First-principles data

Within PET-OMat-S (machine-learned potential), Sn3S2Se2Te2 in P3m1 (P3m1 order with 0% unlike pairs) (remark: doubtful: it includes the strain energy of another functional's geometry) is found to have an E − E(P3m1 order, 33% unlike pairs) of -3.549 meV/atom.
Within PET-OMAD-S (machine-learned potential), Pt3SeS3Te2 in P3m1 (P3m1 order with 67% unlike pairs) (remark: doubtful: it includes the strain energy of another functional's geometry) is found to have an E − E(P3m1 order, 33% unlike pairs) of -2.702 meV/atom.